Simulation summary

Compound & System & Method & Remark & Result \\
\hline
amorphous SiO2 (1.4 free OH nm⁻²) & one impact of a neutral 25 eV Kr atom, incident along the normal, aimed at a point 0.1 Å from the highest Si atom, on a line that passes 1.28 Å from O at the top and 1.96 Å from H 0.1 Å above the top, slab at 0 K, depths below the host's highest atom, negative above it & r²SCAN molecular dynamics & the total energy wasn't well conserved; one trajectory, not a mean; a learned potential made the glass & substrate kinetic energy Ek at 1.3 fs 0.00 eV; substrate kinetic energy Ek at 10.3 fs 0.01 eV; substrate kinetic energy Ek at 19.3 fs 0.12 eV; substrate kinetic energy Ek at 28.3 fs 1.95 eV; substrate kinetic energy Ek at 40.3 fs 7.43 eV; substrate kinetic energy Ek at 80.8 fs 11.77 eV \\
monoclinic HfO2 & Pd dopant on a Hf site (PdHf), charge +1, spin 1/2, about C1 symmetry, nucleus: O with 3 Hf at 2.04 to 2.18 Å, 2.72 Å from the atom with the most spin & PBEsol on HSE06 geometries & - & ¹⁷O Fermi contact term -6.64 MHz; uniaxial hyperfine constant b of the oxygen-17 nucleus (A∥ = a + 2b) -13.4 MHz; eQV_zz/h at the ¹⁷O nucleus 1.20 MHz; site spin magnetisation (Voronoi-cell integration) 0.086 electrons \\